DFT results

1. the aqueous cleavage of the Si-C bond of SiF3-C6H5 (a cluster model of a low-k film, as made or after a plasma) by HF2⁻, 3 further explicit waters, etchant at 1 mol/L, associative path: ωB97M-V/SMD//B3LYP-D4 (remark: this method missed its lab check; no saddle was found, so a constrained structure stands in for it) free energy of the Si–F bond-forming transition state TS1 relative to the isolated reactants at 25 °C 29.7 kJ/mol
2. the aqueous cleavage of the Ge-Ge bond of GeH(GeH3)2-GeH3 (a cluster model of germanium) by HF2⁻ with NH4⁺, 3 further explicit waters, etchant at 1 mol/L, its parts already together, direct path with no adduct: LC-ωPBE-D3(BJ)/SMD//B3LYP-D4 (remark: this method missed its lab check; no saddle was found, so a constrained structure stands in for it) ΔG‡ of the first step (concerted Ge–F formation and Ge–Ge cleavage) measured from the separated reactants at 25 °C 174.5 kJ/mol
3. the aqueous oxidation of the Si-Sb bond of SiH2(OH)-SbH2 (a cluster model of antimony-doped silicon) by H2O2 with F⁻, 3 further explicit waters, etchant at 1 mol/L, its parts already together, multistep oxidation: LC-ωPBE-D3(BJ)/SMD//B3LYP-D4 (remark: this method missed its lab check) ΔG at 25 °C from the separated reactants to the first transition state (Si–O bond formation with hydrogen transfer) 46.7 kJ/mol, ΔG of the first intermediate (adduct) vs. separated reactants at 25 °C 49.1 kJ/mol, Gibbs free energy change at 25 °C from the separated reactants to the second intermediate, with the bond broken and a new group bonded to the central atom 35.6 kJ/mol, Gibbs energy of the third transition state relative to the separated reactants (Sb-O forms, O-O breaks and 3 H transfers, 25 °C) 93.3 kJ/mol, relative Gibbs energy of the post-reaction complex (25 °C, separated reactants as zero) -404.1 kJ/mol
4. the aqueous oxidation of the Si-Si bond of SiF3-SiF3 (a cluster model of silicon) by H2O2, 3 further explicit waters, etchant at 1 mol/L, multistep oxidation: ωB97M-V/C-PCM//B3LYP-D4 (remark: this method missed its lab check; in ωB97M-V/SMD it lies below a neighboring minimum, so is no barrier from that side) free energy of the Si–O bond-forming transition state TS1 relative to the isolated reactants at 25 °C 4.8 kJ/mol, Gibbs energy of the second transition state relative to the separated reactants (25 °C) 7.0 kJ/mol, Gibbs energy of TS4 with respect to the separated reactants at 25 °C, step with Si-O bond formation and H transfer -0.8 kJ/mol